Simulation summary

With PBEsol, we obtain for MnCo4Ga3 [Pmmm, orthorhombic] a volume per atom of 11.5 Å³/atom.